DFT results

* Mo at the (11-22)[1-100] symmetric tilt grain boundary in hcp Ru, one solute atom per 0.95 nm²: DFT-PBEsol (remark: the same calculation in r2SCAN missed its lab check) min E$_{seg}$ vs. substitutional solute in bulk Ru (E$_{seg}$ < 0: segregation favored) -0.17 eV
* Al at the coincidence interface of Ru(0001) with Ti-terminated TiN(111), one solute atom per 1.01 nm², matched at 16:13 surface cells, rotated by 13.9°, TiN strained by 0.3% and 0.3%: RPBE (remark: not checked against measurements; an idealized interface, with no sites tried inside the TiN) min E$_{seg}$ vs. substitutional solute in bulk Ru (E$_{seg}$ < 0: segregation favored) -0.25 eV